First-principles data

r²SCAN+D3(BJ)-ATM gives GeLiSi(11-20) (space group R3m) (film thickness 5.8 Å) a vacuum work function of 4.1 eV.
HSE06@PBE predicts that Al2GaF9 (space group P-3m1) has a calculated electronic band gap of 8.6 eV.
DFT-r2SCAN gives Co_Ni (site 3 of 4) in GeNi4Si3 (space group Pm) (1 in every 16 substituted) a DOS within ~0.4 eV of EF of 0.270 states/eV per atom.
DFT-PBE gives tetragonal CaO3Ti perovskite a unit cell dimension a of 5.415 Å, a c-axis lattice parameter of 7.839 Å, a calculated density of 3.929 g/cm3, a mean nearest-neighbour distance of 2.060 Å and a mean nearest-neighbour (NN) distance of titanium for a coordination number of 6 of 1.964 Å. As measured, it has a = 5.498, c = 7.783 Å (tetragonal, high-temperature phase, between 1498 and 1634 K). As measured, CaO3Ti (Pnma) has a density of 4.02 g/cm³ (298 K).
PET-MAD-S 1.6 (machine-learned potential) gives K2ClBr (space group R-3m) a cell volume per atom of 33 Å^3/atom.
DFT-r2SCAN predicts that neutral V_Ni in Ni2Si (space group Fm-3m) (24-atom supercell) (remark: doubtful) has a DOS within ~0.4 eV of EF of 0.509 states/eV per atom.
DFT-PBEsol gives Al2O3(0001) (space group P3_121) (film thickness 8.3 Å) a calculated Eg (direct) of 3.643 eV. In the lab, bulk Al2O3 (α, R-3c) shows a band gap of 8.8 eV (direct).
DFT-PBEsol predicts that LaO6Sc2Y (space group Pmn2_1) has a formation energy of -3.6 eV/atom.
revPBE predicts that C4GeSi3Sn2(11-20) (space group P3m1) (film thickness 5.2 Å) has a DOS within ~0.2 eV of EF of 0.267 states/eV per atom.
DFT-PBEsol predicts that SnPbSi4Ge6 (space group Cm) has a mean nearest-neighbour (NN) distance of tin for a coordination number of 4 of 2.627 Å and a mean nearest-neighbour (NN) distance of lead for a coordination number of 4 of 2.683 Å.
PBE+D3(BJ) predicts that Ge2PbSn (space group P-4m2) has a DOS within ~0.4 eV of EF of 0.134 states/eV per atom.
DFT-r2SCAN gives Zn2CdS3 (space group Cmc21) a cell volume per atom of 21 Å^3/atom.
HSE03 gives chalcopyrite CuInSe2(110) (film thickness 10.2 Å) a calculated Eg (direct) of 1.270 eV. In the lab, bulk CuInSe2 (chalcopyrite, I-42d) shows a band gap of 1.0 eV (direct).
PW91 predicts that neutral V_Ge (site 1 of 2) in Ge2N4Si (space group Cc) (pure-element reservoirs, 28-atom supercell) (remark: doubtful: it includes the strain energy of another functional's geometry) has a defect formation energy of 7.1 eV.
AM05 gives a neutral Cd vacancy (next to 1 Se and 3 Te) in Cd2SeTe (space group R3m) (28-atom cell, from the pure elements) (remark: doubtful: it includes the strain energy of another functional's geometry) a defect formation energy of 2.6 eV.
DFT-PBEsol gives a neutral N vacancy (next to 3 Ge and 1 Sn) in Ge4SnSiN8 (space group R3m) (28-atom cell) an average outward breathing displacement of the defect's nearest neighbours of -0.030 Å and a maximum host-atom displacement Δr_max of 0.244 Å.
DFT-HSE06 predicts that a 2D sheet of InTe has an IP of 5.8 eV.
PBE+D3(BJ) gives a 2D sheet of CuO2Sn (remark: doubtful) an electron affinity χ of 3.8 eV.
DFT-PBE predicts that Ni3Sn4(001) (space group C2/m) (film thickness 5.0 Å) (remark: doubtful: it includes the strain energy of another functional's geometry) has an E_surf of 1.0 J m-2.
DFT-PBE gives Al2AsSb(100) (space group P-4m2) (film thickness 19.1 Å) an IP of 4.9 eV.
DFT-HSE06 gives Al3O6Sc (space group R3) a calculated electronic band gap of 7.2 eV.
r²SCAN+rVV10 predicts that BiSbSe3 (space group R3m) (remark: doubtful: it includes the strain energy of another functional's geometry) has a formation energy of -0.3 eV/atom.
PET-MAD-S 1.6 (machine-learned potential) predicts that Au2GaInS6 (space group P1) has a compression modulus of 27 GPa.
DFT-PBE predicts that β-MoNi4(110) (film thickness 4.1 Å) has an E_surf of 2.5 J m-2.